Q: What does MACE-MPA-0 (machine-learned potential) give for the sodium lanthanum sulfide NaLaS2 (space group No. 166) (remark: without LO-TO splitting)?
A: The highest zone-center phonon frequency is 233 cm-1.

Task: estimate the MACE-MPA-0 (machine-learned potential) result for La2PtAl3 intermetallic (space group No. 166) (remark: without LO-TO splitting).
Answer: highest zone-center phonon frequency 259 cm-1